Simulation summary

gas-phase reaction [BBr3]2 → 2 BBr3 | CCSD(T)//PBE0-D3(BJ) (remark: not checked against measurements; the dimer is a loose pair) | dissociation enthalpy at 298 K 11.2 kJ/mol
amorphous SiCN:H with a hydrogen content of 39 at.% (simulation cell Si36N22C28H54), reaction Si-N + NH3 → Si-NH2 + H-N of one molecule with one Si-N bond, at one 1.79 Å bond selected for low product energy, attacked Si coordinated by 4 N, leaving N by 3 Si, Si–N–Si angles of 112° and 127° to the breaking bond | r2SCAN+rVV10 (remark: this method missed its lab check on reaction energies; the glass is a bond-switching model) | free energy of reaction (each gas at 1 bar, 25 °C) -0.64 eV | free energy of reaction (each gas at 1 bar, 400 °C) -0.05 eV | free energy of reaction (each gas at 1 bar, 900 °C) 0.69 eV
α-quartz SiO2 in P3_221, #154, Hf substituting for Si paired with an O self-interstitial, charge 0, C1 symmetry, atom: the defect's O, with 1 O and 1 Hf as neighbours | PBEsol at r2SCAN's lattice | single-atom (Einstein) wavenumber (stiffest axis, with all other atoms held) 609 cm-1
elementary step CH2NC* + * → CHNC* + H* on Mo(111) | optB88-vdW//rev-vdW-DF2 (remark: not checked against measurements) | reaction energy (each species adsorbed separately) -0.30 eV
CuAu-ordered Ga0.5Al0.5As, Ru interstitial, chemically ordered alloy | hybrid DFT (HSE06) (remark: a lower state may be missing; this method missed its lab check on levels) | zero phonon line (electron capture at charge +1) 1.07 eV | relaxation energy (electron capture at charge +1) 0.21 eV | mean phonon energy (electron capture at charge +1) 24 meV | lower bound on the Huang Rhys factor (electron capture at charge +1) 8.6 | classical barrier to nonradiative capture (electron capture at charge +1) 0.89 eV | emission peak if radiative (electron capture at charge +1) 0.86 eV
CF2CCHC(CF2)OH* on Al-terminated θ-CuAl2(001) | detailed balance with unit sticking on r2SCAN+rVV10//rev-vdW-DF2 (remark: the same calculation in rev-vdW-DF2 missed its lab check on binding energies; some starts fell apart, so it may be short-lived) | log10 of the desorption rate constant in s⁻¹ (200 °C) -16.0 | log10 of the desorption rate constant in s⁻¹ (300 °C) -9.6 | log10 of the desorption rate constant in s⁻¹ (400 °C) -5.2
H interstitial in amorphous In-Ga-Zn-O (In:Ga:Zn = 1:2:1), EF = E_CBM, μ = ½E(H2) | DFT (r2SCAN) (remark: a learned potential made the glass; not checked against measurements) | standard deviation over sites of the formation energy (charge +1) 0.26 eV | standard deviation over sites of the formation energy (charge -1, counting only the hydride at -1) 0.37 eV
fluorine atom adsorbed on the clean (110) facet of RuAl, coverage of 1.00 nm⁻² | rev-vdW-DF2 | shortest bond from adsorbate F to surface Al 1.77 Å
rutile SnO2, Li substituting for Sn, charge state -3, free-carrier scattering neglected, defect concentration 1 × 10²⁰ cm⁻³, directionally averaged | PBEsol (partly with r2SCAN force constants) + T-matrix and Boltzmann transport (remark: the same calculation in r2SCAN missed its lab check on dopants that give free carriers; the defect's scattering is probably a little low) | lattice thermal conductivity at 200 K 35.3 W/(m K) | lattice thermal conductivity at 400 K 19.5 W/(m K) | lattice thermal conductivity at 600 K 13.5 W/(m K)
low-density amorphous InGaZnO4 (5.24 g/cm³), Zn atom (neighbours O at 1.93, 1.94 and 1.99 Å; H at 1.72 Å; nearest metal Zn at 2.88 Å; 1.72 Å from the defect) at an O vacancy holding two H (charge 0; as two H on metals; the missing O was bonded to 2 In and 2 Zn; nearest metals Zn at 2.1 Å, In at 2.2 Å, Zn at 2.6 Å, In at 3.2 Å and Ga at 3.4 Å) | LAK on r2SCAN geometries (remark: such values missed their lab check; a learned potential made the glass; includes a lasting rearrangement of the glass) | quadrupole coupling C_Q of ⁶⁷Zn 16.3 MHz | field-gradient asymmetry η 0.85
TaSi2 (11-21) in P6_422, #181, outer planes as cut: TaSi2/Si/TaSi/Si at depths of 0.0/0.3/0.4/1.8 Å | r2SCAN+rVV10//rev-vdW-DF2 (remark: not checked against measurements) | work function 4.37 eV [experiment: TaSi2 (P6222): work function = 4.71 eV (298 K)]
the gas-phase dissociative ionization e⁻ + Ru(CO)3(NMe3) → Ru(CO)3 + NMe3⁺ + 2 e⁻ | B2GP-PLYP-D3(BJ)//ωB97X-D3(BJ) (remark: not checked against measurements) | thermochemical threshold energy at 0 K 9.51 eV
Fe-for-Se substitution in a freestanding 2H-phase WSe2 monolayer | r2SCAN+rVV10 | most stable charge with Fermi level in mid gap 0.00 e
undercoordinated Si atom with three O neighbours near the interface in model 3 of SiO2 on Si(001), 3.6 Å into the amorphous SiO2 from interface 2, total charge 0, reaction: Si-H + HF → Si-F + H2 | hybrid DFT (HSE06) (remark: one path at one site in one model; more than one step, with one saddle converged; not checked against measurements) | energy of the transition state relative to the neutral passivated site alone and HF in the gas 1.42 eV
gas-phase dissociative ionization e⁻ + Ru(CO)4(NCMe) → Ru(CO)3(NCMe)⁺ + CO + 2 e⁻, NCMe: acetonitrile | ωB97M-V//ωB97X-D3(BJ) (remark: not checked against measurements; far from the other functionals) | thermochemical threshold energy at 0 K 7.30 eV
a C dangling bond (backed by three C, a C on a Si site of the top layer) near the interface of SiO2 on the polar faces of 4H-SiC (model 4), 0.9 Å into the 4H-SiC from interface 1, the Si face, (0001), of 4H-SiC against SiO2, total charge 0, reaction: C• + HF → C-F + H | HISS (remark: one path at one site in one model; not checked against measurements) | energy of the initial state relative to the neutral dangling bond alone and HF in the gas -0.08 eV | energy of the transition state relative to the neutral dangling bond alone and HF in the gas 2.81 eV | energy of the final state relative to the neutral dangling bond alone and HF in the gas 1.64 eV | reaction energy from separated reactants to separated products 1.51 eV